Calculated properties

La2Pd5Pt intermetallic [Pbam] | DFT-r2SCAN | absorptive part of the interband relative permittivity at 0.5 eV: 3.6 | absorptive part of the interband relative permittivity at 0.75 eV: 1.1 | absorptive part of the interband relative permittivity at 1 eV: 0.65 | absorptive part of the interband relative permittivity at 1.25 eV: 0.45 | absorptive part of the interband relative permittivity at 1.5 eV: 0.83 | absorptive part of the interband relative permittivity at 2 eV: 19
Zr3Ni4Bi2Sb2 (zirconium nickel bismuth antimonide) [I-42m] | DFT-r2SCAN | shear modulus: 63.1 GPa | modulus of elasticity: 159 GPa | Poisson's coefficient ν: 0.26 | ρ: 8.50 g/cm^3 | bulk modulus of elasticity: 110 GPa | universal elastic anisotropy (A_U): 0.06